First-principles data

Formula & Space group & System & Method & Remark & Result \\
\hline
α-cristobalite SiO2(101) with 4.9 single silanols per nm² & - & reaction O-Ni(acac)* + HCOOH → O-Ni(O2CH)* + Hacac (co-reactant's ligand exchange; following O-H* + Ni(acac)2 → O-Ni(acac)* + Hacac; the grafted Ni is bonded to one O and one OH of the surface), 1.63 nm² cell & ωB97M-V//r2SCAN+rVV10 & r2SCAN+rVV10 missed its lab check on barriers & activation barrier relative to the adsorbed state 0.87 eV; transition-state energy relative to the separated reactants -0.29 eV; reverse activation energy from the adsorbed products 0.16 eV; effective energy barrier including the desorption step (largest climb from any state to any later state) 1.95 eV \\
diamond cubic silicon & - & defect pair of substitutional Zn and a Ni interstitial, charge -1, spin 1/2, about Cs symmetry, nucleus: Zn with 4 Si at 2.31 to 2.52 Å and 1 Ni at 2.38 Å, part of the defect, 2.38 Å from the atom with the most spin & DD-PBE0 on HSE06 geometries & the isotropic part lacks core polarization & isotropic part of the zinc-67 hyperfine coupling -3.96 MHz; axial hyperfine parameter b(⁶⁷Zn) (where A∥ = a + 2b) 6.85 MHz \\
gaseous IrCp(vtms)⁺ & - & doublet, cation of: (cyclopentadienyl)(vinyltrimethylsilane)iridium & ωB97X-D3(BJ) & - & Hirshfeld atomic charge of Ir 0.27 e; Cp ligand charge (Hirshfeld) 0.36 e; Hirshfeld charge on the vinyltrimethylsilane ligand 0.37 e; Hirshfeld spin population ρ$_{spin}$(Ir) 0.46; Hirshfeld spin on Cp 0.23; Hirshfeld spin population on the vinyltrimethylsilane ligand 0.31 \\
adsorbed indium cluster of 3 atoms on clean TiC(100) & - & lowest-energy structure lying parallel to the surface & r2SCAN+rVV10 & - & shortest In-In distance in the cluster 3.15 Å; shortest interatomic distance to C in the surface 2.68 Å; q$_B$(cluster) 0.66 e; net spin magnetisation of the cluster by Hirshfeld partitioning 0.0 Bohr magnetons; energy to detach the cluster from the support with its shape held frozen (positive if bound) 4.81 eV \\
rock-salt magnesium oxide & - & defect pair of B at the Mg position and N at the O position, charge -1, spin 1/2, about Cs symmetry, nucleus: N with 1 B at 1.42 Å and 5 Mg at 2.09 to 2.21 Å, part of the defect, 1.42 Å from the atom with the most spin & r2SCAN on HSE06 geometries & this charge is never the stable one & C$_Q$(¹⁴N) -1.03 MHz; Voronoi spin population of the atom 0.044 electrons \\
the second transition state in the aqueous cleavage of the Si-Ge bond of Si(OH)2F-GeH3 (a cluster model of SiGe) by HF2⁻ & - & 3 further explicit waters, etchant at 1 mol/L, associative path; at this point: Si-Ge breaks & ωB97M-V/SMD//B3LYP-D4 & - & WBI of the Si–Ge bond to the leaving group 0.23; intrinsic atomic orbital partial charge on the central silicon atom 1.97 e; IAO atomic charge on the departing Ge atom -0.34 e \\
hafnium carbide & Fm$\bar{3}$m & diffusion of interstitial F, F substitutional on a C site by kick-out in the ground state, highest saddle of 3D migration, F coordinated by 1 C & DFT (r2SCAN) & - & vibrational quantum of F for the lower of two modes orthogonal to the reaction coordinate (rigid host) 61 meV; higher vibrational energy ħω of F perpendicular to the migration path (host atoms fixed) 83 meV \\
amorphous SiOCN with 11% H (modelled as Si40O40N18C10H14) & - & reaction Si-N + HBr → Si-Br + H-N of one molecule with one Si-N bond, at one 1.73 Å bond picked as typical, with the attacked Si bonded to 3 O and 1 N, and the leaving N to 3 Si at angles of 115° and 122° to the bond, at the transition state & r2SCAN+rVV10 & the glass is a bond-switching model; the highest of 2 saddles & partial charge of the attacked silicon from Bader analysis 3.11 e; Bader charge on the leaving N atom -2.20 e; atoms-in-molecules (AIM) net charge of the molecule's bromine -0.67 e; Bader charge of the transferred hydrogen 0.60 e \\
adsorbed Ga monomer on ML 1T-PtS$_2$ & - & - & transition-state theory on rev-vdW-DF2 with r2SCAN+rVV10's prefactor & the same calculation in r2SCAN+rVV10 missed its lab check on barriers; only a scale, as the barrier is under 3 kT & hop frequency per pathway in the easiest direction at 250 °C 1.1e+11 s⁻¹; hop frequency per pathway in the easiest direction at 400 °C 2.1e+11 s⁻¹ \\
reaction Si(SiH$_3$)(OH)$_2$-SiH$_3$ + H2O (Si-Si cleavage, aqueous, Si cluster model) & - & +4 explicit H2O, pure H2O, direct, no adduct & ωB97M-V/C-PCM//B3LYP-D4 & this method missed its lab check; the change with temperature is unreliable & per-bond log10 TST rate (rate in s⁻¹) in water alone at T = 80 °C -2.8; per-bond log10 TST rate (rate in s⁻¹) in water alone at T = 160 °C -1.8 \\
Mn-doped Rh(111)/bcc Ta(110) coincidence interface & - & interfacial solute density of one atom per 0.75 nm², 6:5 surface cells in coincidence at 19.5°, tantalum layer strained by -0.4% and -2.4% & RPBE & the same calculation in r2SCAN missed its lab check; an idealized interface, with no sites tried inside the Ta; the conductor would break within itself first & effect of solute on work of separation, per solute atom, Rice-Wang (positive = cohesion-enhancing, negative = embrittling), Rh-side fracture surface carrying the solute -0.03 eV \\
gas-phase dissociative ionization e⁻ + SeMe(tBu) → SeMe⁺ + tBu + 2 e⁻ & - & - & r2SCAN-D4//ωB97X-D3(BJ) & not checked against measurements & E$_{th}$ (thermochemical, 0 K) 11.02 eV \\
amorphous phase of In-Ga-Zn-O with 1:4:1 cation stoichiometry & - & O atom (bonded to 2 In and 2 Ga; 3.70 Å from the defect) at interstitial H (charge -1; as H on metal; nearest metals Ga at 1.6 Å, Zn at 1.8 Å, Ga at 2.8 Å, Ga at 2.9 Å and Ga at 3.0 Å) & HSE06 on r2SCAN geometries & such values missed their lab check; a learned potential made the glass; usually not the lowest form at this charge & nuclear quadrupole coupling constant C_Q of ¹⁷O -1.80 MHz \\
amorphous In-Ga-Zn oxide (In:Ga:Zn = 1:3:6) & - & O atom (bonded to 4 Zn; 2.88 Å from the defect) at an O vacancy (charge +2; the missing O was bonded to 1 Ga and 3 Zn; nearest metals Zn at 2.0 Å, Zn at 2.5 Å, Zn at 2.8 Å, Zn at 2.8 Å and Ga at 3.0 Å) & DFT (r2SCAN) & such values missed their lab check; a learned potential made the glass; includes a lasting rearrangement of the glass & nuclear quadrupole coupling constant C_Q of ¹⁷O -3.26 MHz; η$_Q$ 0.38 \\
H interstitial near the Si(001) interface with HfSiO$_4$ & - & 0.1 Å into the amorphous HfSiO4 from interface 2, the lower (001) face of Si against HfSiO4, bonded to 2 Si at charge +1, bonded to 1 Si at charge -1 & TASK & one site in one model; the same calculation in HSE06 missed its lab check & E(+1/-1) − E$_V$, with E$_V$ of Si 0.45 eV \\
silicon-rich hydrogenated amorphous silicon nitride (SiN:H) with 13% H (modelled as Si52N56H16) & - & reaction Si-Si + H2 → Si-H + H-Si of one molecule with one Si-Si bond, at one 2.43 Å bond picked as typical, with the attacked Si bonded to 1 H, 2 N and 1 Si, and the leaving Si to 3 N and 1 Si at angles of 91°, 98° and 145° to the bond & transition-state theory on r2SCAN+rVV10 & not checked against measurements; the glass is a bond-switching model; other bonds change too; may be several orders of magnitude too high; no tunnelling or back reaction & log10(k/s⁻¹) at 25 °C, with the molecule already next to the bond -27.2; log10(r/s⁻¹) for the per-bond rate r at 25 °C and an equilibrium gas pressure of 1 bar -31.9 \\
the reaction Si3H8* → SiH3SiH2SiH2* + H* on Ni/Si-terminated NiSi(111) precovered with 1.7 CH2CHCH2 per nm² & - & 1.16 nm² cell & r2SCAN+rVV10//rev-vdW-DF2 & the same calculation in rev-vdW-DF2 missed its lab check on clean surfaces' barriers; the saddle has no imaginary mode on a rigid slab; the saddle is mainly another motion than the bond's breaking; it binds differently on the clean surface & TS energy shift, covered minus clean surface, gas-referenced 0.31 eV \\
amorphous phase of In-Ga-Zn-O with 3:1:1 cation stoichiometry & - & O atom (neighbours Ga at 1.90 Å (which has 4 O), Zn at 2.01 Å (4 O), In at 2.17 Å (5 O), In at 2.28 Å (6 O)), non-defective cell, melt-quench realization 6, spectrum broadened by 1 eV, photon energies calibrated using the experimental ZnO peak & r2SCAN with half a core hole & not checked against measurements; a learned potential made the glass & absolute height of the 1st of 2 peaks in the oxygen K-edge absorption spectrum 1.51 Mb; X-ray absorption cross-section σ at the 2nd of 2 O K-edge peaks 0.89 Mb \\
protonolysis reaction BBr$_3$(g) + CH$_3$CH$_2$OH(g) → BBr$_2$OCH$_2$CH$_3$(g) + HBr(g) & - & - & ωB97X-D3(BJ) & - & newly formed B–O bond distance in product 1 1.33 Å; MBO of the newly formed B–O bond in product 1 1.54; Hirshfeld atomic charge of boron in product 1 0.17 e; H-Br bond length in the second product (bond formed by the reaction) 1.42 Å; Mayer bond order of the new H-Br bond in the second product 0.99 \\
zinc-blende gallium arsenide & F$\bar{4}$3m & Cr at the Ga position, charge -1, spin 2, about Cs symmetry, nucleus: As with 3 Ga at 2.41 to 2.43 Å and 1 Cr at 2.51 Å, 2.51 Å from the atom with the most spin & DD-PBE0 on HSE06 geometries & the isotropic part lacks core polarization & ⁷⁵As isotropic hyperfine coupling constant a$_{iso}$ -12.3 MHz; ⁷⁵As dipolar hyperfine coupling A$_{dip}$ (A∥ = A$_{iso}$ + 2A_dip) -2.76 MHz \\
h-boron nitride & P6$_3$/mmc & defect pair of N on the B site and the B vacancy, at the measured lattice, charge +1, spin 1, about C2v symmetry, nucleus: N with 3 B at 1.42 to 1.44 Å, 2.91 Å from the atom with the most spin, mean of 2 alike & PBEsol on HSE06 geometries & - & isotropic part of the nitrogen-14 hyperfine tensor 0.15 MHz; dipolar hyperfine coupling T of ¹⁴N (A∥ = A$_{iso}$ + 2T) 0.82 MHz; C$_Q$(¹⁴N) -0.27 MHz; Voronoi spin population of the atom 0.030 electrons \\
H$_3$O⁺-assisted cleavage of the Al–N bond by HF in water for the Al(OH)F(H$_2$O)-NHAl(OH)$_2$(H$_2$O) cluster model of AlN & - & extra explicit H2O: 3, etchant: 1 mol/L, preassociated, pathway: metal binds incoming ligand first & LC-ωPBE-D3(BJ)/SMD//B3LYP-D4 & this method missed its lab check; includes the metal's uptake of water; the metal may hold too few waters; forms with a further bridge, which can be much lower, were left out & free energy of the pre-reaction complex with respect to the isolated reactants at 25 °C -62.0 kJ mol⁻¹; first transition-state free energy referenced to the reactants at infinite separation (aluminum–fluorine bond formation, 25 °C) -51.5 kJ mol⁻¹; ΔG(separated reactants → intermediate) at 25 °C, with the bond still intact and a new ligand other than water on the metal -79.0 kJ mol⁻¹; Gibbs energy of the Al–N cleavage transition state (TS2) at 25 °C measured from the reactants at infinite separation -22.8 kJ mol⁻¹; free energy of the product complex with respect to the isolated reactants at 25 °C -143.1 kJ mol⁻¹ \\
Mo(CH2CHCH2)Cp(CO)2 adsorbed on Mo(321) precovered with 10.8 O per nm² & - & slab cell with a surface area of 1.67 nm² & RPBE//rev-vdW-DF2 & the same calculation in rev-vdW-DF2 missed its lab check on clean surfaces; an adsorbed state may be short-lived; it may split as it lands; an adsorbate's ring lies on the surface, and has nearly left its metal; it binds differently on the clean surface & change in adsorption energy relative to the clean surface (positive = weaker binding) 2.65 eV \\
Ge(100)(2×1) with 0.5 ML OH and 0.5 ML H paired on each dimer, with OH confined to one side of the row & - & C atom (in C8H25HfN4; bonded to 3 H and N; C-N 1.48 Å; one of 4 alike) of reacted Hf(NMe2)4 (turned into C8H26HfN4O (with H2O from the slab, on Ge and O)), adsorbate coverage of 0.78 per nm² & PBEsol ΔSCF on r2SCAN+rVV10 geometries & its lab check passed, but had no case like this; other products may be lower & C 1s BE (vs. E$_{vac}$ of the adsorbate-free surface, one-point calibration to experiment) 289.82 eV \\